DFT results

1. rhombohedral GeTe, Ru_Ge defect: r²SCAN+rVV10 Bader charge of the Ru atom (defect charge 0) 0.07 e, Bader charge of the Ru atom (defect charge -3) -0.34 e, Bader charge of the Ru atom (defect charge -4) -0.39 e